When cubic Pd2YZr (space group Fm-3m, no. 225) is calculated with DFT-PBE, the K0 is 110 GPa.
When orthorhombic IrTi3 (space group Cccm, no. 66) (spin polarisation off) is calculated with DFT-PBE, the K0 is 164 GPa.